First-principles data

Cu2ZnTiS4 [I-42m] by AM05 -> enthalpy of formation -0.69 eV/atom